Simulation summary

When a free-standing (011) slab of polar orthorhombic (Pca21) Hf0.5Zr0.5O2 with 10 cation layers (polarization along the c axis, alternating Hf/Zr layers, bare surfaces) is calculated with r²SCAN+rVV10 (remark: not checked against measurements; it may have no barrier to the lower form; only metastable), the average bond length in cation layer 1 from the positive polar surface is 2.039 Å, the average bond length in cation layer 2 from the positive polar surface is 2.122 Å, the average bond length in cation layer 3 from the positive polar surface is 2.129 Å, the average bond length in cation layer 4 from the positive polar surface is 2.130 Å, the average bond length in cation layer 5 from the positive polar surface is 2.127 Å and the average bond length in cation layer 6 from the positive polar surface is 2.124 Å.
When a free-standing ZrO2 slab (parent phase: monoclinic P21/c, orientation: (101), cation layers: 8) (no adsorbates) is calculated with r²SCAN+rVV10 (remark: not checked against measurements), the average bond length in cation layer 1 from the surface (averaged over both surfaces) is 2.036 Å, the average bond length in cation layer 2 from the surface (averaged over both surfaces) is 2.125 Å, the average bond length in cation layer 3 from the surface (averaged over both surfaces) is 2.140 Å and the average bond length in cation layer 4 from the surface (averaged over both surfaces) is 2.141 Å.
When a free-standing (111) film of 5 cation layers cut from monoclinic (P21/c) HfO2 (with 4 H2O taken up on each face per 49 Å² cell) is calculated with r²SCAN+rVV10 (remark: not checked against measurements), the average bond length in cation layer 1 from the surface (averaged over both surfaces) is 2.128 Å, the average bond length in cation layer 2 from the surface (averaged over both surfaces) is 2.123 Å and the average bond length in cation layer 3 from the surface (averaged over both surfaces) is 2.124 Å.